AlH2Cp adsorbed on Al/Co-terminated CoAl(110) | rev-vdW-DF2 | shortest bond from adsorbate Al to surface Co: 2.41 Å | shortest bond from adsorbate Al to surface Al: 2.57 Å | shortest bond from adsorbate C to surface Co: 2.06 Å | shortest bond from adsorbate C to surface Al: 2.25 Å | shortest bond from adsorbate H to surface Co: 1.54 Å | longest C-C bond length within the adsorbate: 1.52 Å